## Ru (0001), bare, full inhibitor layer of bis(dimethylamino)dimethylsilane (bound by SiMe2(NMe2)2 → SiC6H17N2* + ½ H2), surface cell area 1.57 nm², 1.9 molecules nm⁻²
r²SCAN+rVV10 results
diameter of the widest opening once the most weakly held molecule is removed: 5.4 Å
fraction of the surface covered by the molecules' van der Waals spheres: 0.93
diameter of the widest opening: 1.3 Å
mean height of the molecules' top atoms above the surface: 5.5 Å